non-crystalline Ga-Zn oxide of metal composition Ga:Zn = 5:1, Ga atom (bonded to 4 O; 3.17 Å from the defect) at interstitial H (charge +1; as a hydroxyl; nearest metals Ga at 2.4 Å, Zn at 2.4 Å, Ga at 2.6 Å, Ga at 3.1 Å and Ga at 3.2 Å)
functional: r²SCAN
remark: not checked against measurements; a learned potential made the glass; without the cell's charged background, about 0.2 eV higher per unit of positive charge; with the core hole its sign may differ
initial-state Ga 1s binding-energy shift (relative to its element's mean in the defect-free film): 0.14 eV
initial-state Ga 1s binding-energy shift (relative to the same atom without the defect): 0.22 eV

low-density a-InGaZnO<sub>4</sub> (ρ = 5.53 g/cm³), Ga atom (bonded to 4 O; 3.74 Å from the defect) at an O vacancy (charge +2; the missing O was bonded to 1 Ga and 2 Zn; nearest metals Zn at 2.2 Å, Ga at 2.3 Å, Zn at 2.5 Å, Zn at 3.1 Å and Ga at 3.7 Å)
functional: r²SCAN
remark: not checked against measurements; a learned potential made the glass; without the cell's charged background, about 0.2 eV higher per unit of positive charge; with the core hole its sign may differ
initial-state Ga 1s binding-energy shift (relative to its element's mean in the defect-free film): 0.41 eV
initial-state Ga 1s binding-energy shift (relative to the same atom without the defect): 0.46 eV